First-principles data

non-crystalline CaMgSi2O6, reaction Mg-O + NH3 → Mg-NH2 + H-O of one molecule with one Mg-O bond, at one 2.1 Å bond picked for a low transition state, with the attacked Mg bonded to 5 O, and the leaving O to 1 Si, 2 Mg and 1 Ca at angles of 94°, 96° and 163° to the bond by r²SCAN+rVV10 (remark: this method missed its lab check on reaction energies; a learned potential made the glass; other bonds change too; the search is unsure in glasses with a metal) → ΔEr with respect to the isolated gas molecule and the empty glass host (exothermic if < 0) 0.40 eV
wurtzite ZnO (space group P63mc), Ag on Zn's site next to interstitial Li, charge +1, spin 1/2, about Cs symmetry, nucleus: O with 1 Li at 1.83 Å, 3 Zn at 1.98 to 2.03 Å and 1 Ag at 2.38 Å, 2.38 Å from the atom with the most spin, mean of 2 alike by PBEsol on HSE06 geometries → Fermi contact hyperfine coupling a_iso of ¹⁷O -12.1 MHz, electron–nuclear dipolar coupling constant T for ¹⁷O (A∥ = A_iso + 2T) -11.5 MHz, ¹⁷O quadrupolar coupling constant CQ 1.34 MHz, net spin within the atom's Voronoi cell 0.071 electrons
YAG (Y3Al5O12) (space group Ia-3d), Na on Y's site, with the pure elements as reservoirs by hybrid DFT (HSE06) (remark: a hybrid suits this metal reservoir poorly; not checked against measurements) → defect formation energy at the valence band maximum (q = +2) 9.33 eV, defect formation energy at the valence band maximum (q = +1) 9.68 eV, defect formation energy at the valence band maximum (q = 0) 10.44 eV
monoclinic Ga2O3, carbon–carbon defect pair (C_O–C_O), charge +1, spin 1/2, on the O site with 3 Ga at a mean 1.91 Å and the O site with 3 Ga at a mean 1.91 Å, about Ci symmetry, nucleus: O with 3 Ga at 1.81 to 1.95 Å, 3.36 Å from the atom with the most spin, mean of 2 alike by r²SCAN on HSE06 geometries (remark: in a test radical the isotropic part was over 25% off the all-electron value) → Fermi contact hyperfine coupling a_iso of ¹⁷O -10.3 MHz, electron–nuclear dipolar coupling constant T for ¹⁷O (A∥ = A_iso + 2T) -3.08 MHz
2H-WSe2, vacancy–oxygen defect pair (V_Se–O_Se), 2H polytype, at the measured lattice, charge 0, C3v symmetry, local vibrational mode: the 2nd highest of 2, 2-fold degenerate by DFT (r2SCAN) → fraction of the mode's kinetic energy localized on the defect's O atom 0.95
bare β-Si3N4(0001), reaction Ti(NMe2)3* → Ti(NMe2)2* + NMe2* (further dissociation; following Ti(NMe2)4 → Ti(NMe2)3* + NMe2*; the grafted Ti is bonded to three N of the surface), in-plane supercell area of 1.50 nm² by r²SCAN+rVV10 (remark: the saddle may be that of another motion) → outward dipole moment of the cell at the transition state relative to the unreacted surface 0.08 e Å
TaAs (tantalum arsenide) (space group I41md, #109), isolated 0.59 nm thick (001) slab, 4 atomic layers thick, inequivalent surfaces, Ta-terminated top covered by an ordered fluorine overlayer at 8.4 atoms nm⁻², T = 300 K, current ∥ the more conductive in-plane ⟨100⟩ axis by PBEsol on rescaled r²SCAN geometries (remark: not checked against measurements) → Sharvin conductance per unit width 4.46 G₀/nm, Sharvin conductance per unit area 0.593 ×10¹⁵ S/m², ballistic conductance per unit area normalised by its bulk value 14.6, conductivity relative to bulk at the same constant relaxation time 11.2, G_bal/G_bal,clean along the same crystal direction 0.912
clean Cu(111) surface, Hf atom (bonded to 4 N, and to Cu of the surface) of intact adsorbed Hf(NEtMe)4, coverage 0.67 × 10¹⁴ cm⁻² by r²SCAN ΔSCF on r²SCAN+rVV10 geometries (remark: not checked against measurements; less sure for a transition metal in a compound) → core-level Hf 4f7/2 binding-energy shift (relative to Hf bonded to 4 N in gaseous Hf(NEtMe)4, after adding the adsorbate-free surface's work function) 0.32 eV, initial-state part of the Hf 4f7/2 shift (relative to Hf bonded to 4 N in gaseous Hf(NEtMe)4, after adding the adsorbate-free surface's work function) 2.14 eV, final-state (screening) part of the Hf 4f7/2 shift (relative to Hf bonded to 4 N in gaseous Hf(NEtMe)4, after adding the adsorbate-free surface's work function) -1.82 eV